Computed values

Sb3Se2S in P1 was studied in HSE06+D3(BJ) (remark: doubtful: it includes the strain energy of another functional's geometry), where its energy relative to the composition-weighted average of SbSe and SbS in their Imm2 forms equals 4.084 meV per atom.